ωB97M-V/SMD//B3LYP-D4 with no outer waters gives aqueous [PbF2(OH)]⁻ (trigonal pyramidal, singlet) a Pb charge in Knizia's intrinsic atomic orbital scheme of 1.24 e, an IAO charge per coordinated F (avg.) of -0.77 e, an OH ligand charge (IAO) of -0.69 e and an IAO partial charge of the most positively charged hydrogen atom of 0.362 e.

ωB97M-V/SMD//B3LYP-D4 with no outer waters gives aqueous [Pb(NO3)(OH)(H2O)2] (roughly square pyramidal, singlet, ligand bound by 2 O; ligand, in any protonation state: nitrate) a Pb charge in Knizia's intrinsic atomic orbital scheme of 1.26 e, an IAO fragment charge of the NO3 ligand of -0.83 e, a mean IAO charge of the aqua ligands of 0.11 e, an OH ligand charge (IAO) of -0.65 e and an IAO partial charge of the most positively charged hydrogen atom of 0.426 e.

ωB97M-V/SMD//B3LYP-D4 with no outer waters predicts that [Pb(OH)(H2O)4]⁺(aq) (roughly square pyramidal, singlet) has a Pb charge in Knizia's intrinsic atomic orbital scheme of 1.27 e, an OH ligand charge (IAO) of -0.65 e, a mean IAO charge of the aqua ligands of 0.10 e and an IAO partial charge of the most positively charged hydrogen atom of 0.423 e.

ωB97M-V/SMD//B3LYP-D4 with no outer waters predicts that aqueous [Pb(OH)2(H2O)2] (distorted seesaw, singlet) has a Pb charge in Knizia's intrinsic atomic orbital scheme of 1.19 e, an average net charge per OH⁻ ligand from IAO population analysis of -0.68 e, a mean IAO charge of the aqua ligands of 0.08 e and an IAO partial charge of the most positively charged hydrogen atom of 0.419 e.

ωB97M-V/SMD//B3LYP-D4 with no outer waters gives aqueous [Pb(CH2N5)(H2O)4]⁺ (roughly square pyramidal, singlet, ligand bound by 1 ring N; ligand, in any protonation state: 5-aminotetrazolate) a Pb charge in Knizia's intrinsic atomic orbital scheme of 1.30 e, an intrinsic atomic orbital charge on the 5-aminotetrazolate ligand of -0.63 e, a mean IAO charge of the aqua ligands of 0.08 e and an IAO partial charge of the most positively charged hydrogen atom of 0.426 e.